| Crystal | System | Theory | Remark | Nearest-neighbour distance from the molecule's Mo to surface N [angstrom] | Nearest-neighbour distance from the molecule's F to surface H [angstrom] | net Bader charge on the adsorbed molecule [e] |
|---|---|---|---|---|---|---|
| amorphous Si3N4 surface with 4.3 NH2 nm⁻² and 4.3 NH nm⁻² | MoOF4 adsorbed, surface cell area 1.16 nm² | r2SCAN+rVV10 | an electron probably moves on adsorption; one patch of a glass that a learned potential made; the slab has a lower form | 2.41 | 2.14 | -0.18 |